Calculated properties

r²SCAN+rVV10 gives BaPtBi₂ in Cmmm a stiffness matrix element C11 of 113 GPa, a stiffness matrix element C12 of 25.8 GPa, a stiffness matrix element C13 of 20.2 GPa, a stiffness matrix element C22 of 69.9 GPa, a stiffness matrix element C23 of 53.8 GPa and a stiffness matrix element C33 of 127 GPa.
DFT (r2SCAN) predicts that Hf₃Zr₂Ni₂ in C2/m has a stiffness matrix element C44 of 41.5 GPa, a stiffness matrix element C55 of 36.6 GPa, a stiffness matrix element C66 of 45.2 GPa, a stiffness matrix element C15 of 1.3 GPa, a stiffness matrix element C25 of -3.1 GPa and a stiffness matrix element C35 of -7.9 GPa.
DFT (r2SCAN) gives Ca2NiSn2 in C2/m a stiffness matrix element C44 of 34.0 GPa, a stiffness matrix element C55 of 35.6 GPa, a stiffness matrix element C66 of 26.4 GPa, a stiffness matrix element C15 of -1.5 GPa, a stiffness matrix element C25 of 7.9 GPa and a stiffness matrix element C35 of -3.3 GPa.
DFT (r2SCAN) predicts that Au6Zn5Al in C2/m has a stiffness matrix element C46 of 0.2 GPa.